First-principles data

- IrGe2 (space group Pnnm, No. 58): r2SCAN-L ΔEf -0.21 eV per atom
- PbCd2SeTe2 (space group Cm, No. 8), ε_[010] = +0.75%, uniaxial: HSEsol computed smallest direct gap 2.052 eV
- Ga3Al2AsSb4 (space group Imm2), +0.75% uniaxial strain along [010]: r2SCAN-L E_strain 0.792 meV atom⁻¹, uniaxial stress σ (positive in tension) 0.642 GPa
- VCr3B2 (space group Fmm2, No. 42), ε_[001] = +0.8%, uniaxial: DFT-r2SCAN maximum distance from B to its first-shell neighbors 2.212 angstrom, average Poisson strain -0.196 %